When the (112̄0) Hf₃ZrBi₂As₂ surface [P3m1] (3.9 Å slab) is calculated with HSE06, the density of electronic states g(E) within roughly 0.2 eV on either side of the Fermi level is 0.435 states/eV per atom.

We ran optPBE-vdW on Ag2In5Sn [Cm] and found that its density of electronic states g(E) within roughly 0.2 eV on either side of the Fermi level is 0.393 states/eV per atom.

We ran r2SCAN on the (001) CrIr₄ surface [I4/m] (3.8 Å slab) (remark: doubtful) and found that its density of electronic states g(E) within roughly 0.2 eV on either side of the Fermi level is 1.242 states/eV per atom, its spin polarization ratio near the Fermi energy is 28.79 % and its maximum site-projected spin moment is 3.424 μB.

We ran PBEsol on the (110) MgY₅Sc₄ surface [P4/mmm] (4.9 Å slab) and found that its density of electronic states g(E) within roughly 0.2 eV on either side of the Fermi level is 2.595 states/eV per atom.

We ran HSE06 on the (100) Nb₅V surface [C2/m] (19.4 Å slab) and found that its density of electronic states g(E) within roughly 0.2 eV on either side of the Fermi level is 1.033 states/eV per atom.

We ran MGGAC on LaMnFeSi₂ [I4̄m2] and found that its density of electronic states g(E) within roughly 0.2 eV on either side of the Fermi level is 0.640 states/eV per atom, its spin polarization ratio near the Fermi energy is -50.83 % and its maximum site-projected spin moment is 3.731 μB.

We ran HSE06 on the (001) Y₅NiSe₄ surface [I4/m] (11.4 Å slab) (remark: doubtful: the average over energy may be far from the value at the Fermi level itself, and can even change the other way) and found that its density of electronic states g(E) within roughly 0.2 eV on either side of the Fermi level is 0.596 states/eV per atom.

We ran HSE06 on the (010) surface of La3Ni2Ge2 [Immm] (8.6 Å film) and found that its density of electronic states g(E) within roughly 0.2 eV on either side of the Fermi level is 0.412 states/eV per atom.

We ran r2SCAN+SOC on Ag₄Cu [Pmmm] and found that its density of electronic states g(E) within roughly 0.2 eV on either side of the Fermi level is 0.247 states/eV per atom.

When the (101̄0) Mg₃La₃Ir₂Au surface [P6̄2m] (19.6 Å slab) is calculated with PBEsol, the density of electronic states g(E) within roughly 0.2 eV on either side of the Fermi level is 0.640 states/eV per atom.

When the (112̄0) TiCo₂Al₂ surface [R3m] (8.2 Å slab) is calculated with PBEsol (remark: doubtful: the cells may differ in a second way, such as a distortion that only some of them made, so their differences needn't come from the stated change), the density of electronic states g(E) within roughly 0.2 eV on either side of the Fermi level is 0.995 states/eV per atom, the spin polarization ratio near the Fermi energy is -12.80 % and the maximum site-projected spin moment is 0.934 μB.

When the (110) AuBi surface [Fm3̄m] (14.4 Å slab) is calculated with r2SCAN, the density of electronic states g(E) within roughly 0.2 eV on either side of the Fermi level is 0.483 states/eV per atom.

We ran r2SCAN on the (101) Ru₄PdSi₅ surface [P4/mmm] (11.4 Å slab) and found that its density of electronic states g(E) within roughly 0.2 eV on either side of the Fermi level is 0.295 states/eV per atom.

We ran r2SCAN on TiNb₂C [P6₃/mmc] and found that its density of electronic states g(E) within roughly 0.2 eV on either side of the Fermi level is 1.085 states/eV per atom.

When the (110) InGaBi₂ surface [C2/m] (8.5 Å slab) is calculated with r2SCAN (remark: doubtful), the density of electronic states g(E) within roughly 0.2 eV on either side of the Fermi level is 0.463 states/eV per atom.

We ran PBEsol on a (11-20) film of LaAg2Zn (about 11 Å thick (on the ordered crystal's own axes)) and found that its density of electronic states g(E) within roughly 0.2 eV on either side of the Fermi level is 0.801 states/eV per atom.

When the (100) MgPdGa surface [Pnma] (5.8 Å slab) is calculated with HSEsol, the density of electronic states g(E) within roughly 0.2 eV on either side of the Fermi level is 0.391 states/eV per atom.

We ran r2SCAN on the (100) Fe₇Ir surface [I4/mmm] (4.0 Å slab) and found that its density of electronic states g(E) within roughly 0.2 eV on either side of the Fermi level is 1.011 states/eV per atom, its spin polarization ratio near the Fermi energy is -66.92 % and its maximum site-projected spin moment is 3.096 μB.

We ran PBEsol on the (110) RuZn₄ surface [I4/m] (8.8 Å slab) and found that its density of electronic states g(E) within roughly 0.2 eV on either side of the Fermi level is 0.411 states/eV per atom.

When the (110) V₂FeGa surface [Ama2] (5.6 Å slab) is calculated with PBEsol (remark: doubtful), the density of electronic states g(E) within roughly 0.2 eV on either side of the Fermi level is 1.035 states/eV per atom, the spin polarization ratio near the Fermi energy is -4.93 % and the maximum site-projected spin moment is 1.538 μB.

We ran HSE06 on the (112̄0) CoAg₂Cu surface [R3m] (4.1 Å slab) and found that its density of electronic states g(E) within roughly 0.2 eV on either side of the Fermi level is 0.258 states/eV per atom, its spin polarization ratio near the Fermi energy is 5.07 % and its maximum site-projected spin moment is 2.199 μB.

We ran HISS on the (010) AgCu₉ surface [C2/m] (5.4 Å slab) (remark: doubtful) and found that its density of electronic states g(E) within roughly 0.2 eV on either side of the Fermi level is 0.284 states/eV per atom.

We ran HISS on a (001) film of BaCuSe₂ (thickness: approx. 9 Å, indexing: ordered cell) and found that its density of electronic states g(E) within roughly 0.2 eV on either side of the Fermi level is 0.173 states/eV per atom.

We ran r2SCAN on the (11-20) surface of RuNiCu2 [R3m] (7.7 Å film) (remark: doubtful: the cells may be in different spin or electronic states, so their differences needn't come from the stated change) and found that its density of electronic states g(E) within roughly 0.2 eV on either side of the Fermi level is 1.062 states/eV per atom.

We ran PBEsol on the (001) NiAu surface [P4/nmm] (20.8 Å slab) and found that its density of electronic states g(E) within roughly 0.2 eV on either side of the Fermi level is 1.087 states/eV per atom, its spin polarization ratio near the Fermi energy is -61.78 %, its maximum site-projected spin moment is 0.525 μB and its orbital magnetic moment of the most magnetic element is 0.054 μB.

When Rh₅Co [P3̄m1] is calculated with r2SCAN, the density of electronic states g(E) within roughly 0.2 eV on either side of the Fermi level is 1.192 states/eV per atom, the spin polarization ratio near the Fermi energy is -12.81 % and the maximum site-projected spin moment is 2.166 μB.

We ran r2SCAN+SOC on the (100) surface of LaRhSi2 [P21/m] (8.8 Å film) and found that its density of electronic states g(E) within roughly 0.2 eV on either side of the Fermi level is 0.437 states/eV per atom.

When AgCu₅ [P4/mmm] is calculated with HISS, the density of electronic states g(E) within roughly 0.2 eV on either side of the Fermi level is 0.211 states/eV per atom.

We ran WC on a (110) film of DyAl (about 10 Å thick, with Lu for the outermost Dy) and found that its density of electronic states g(E) within roughly 0.2 eV on either side of the Fermi level is 4.469 states/eV per atom, its spin polarization ratio near the Fermi energy is -89.81 % and its maximum site-projected spin moment is 4.729 μB.

When Ti₂Nb₃N₅ [I4/mmm] is calculated with HSEsol, the density of electronic states g(E) within roughly 0.2 eV on either side of the Fermi level is 0.347 states/eV per atom.

We ran HISS on the (100) SnGe₇C₂ surface [I4̄m2] (7.4 Å slab) and found that its density of electronic states g(E) within roughly 0.2 eV on either side of the Fermi level is 0.165 states/eV per atom.

We ran r2SCAN+rVV10 on the (101̄0) Ti₃Co₂Ga₃ surface [P6̄2m] (22.8 Å slab) and found that its density of electronic states g(E) within roughly 0.2 eV on either side of the Fermi level is 0.602 states/eV per atom.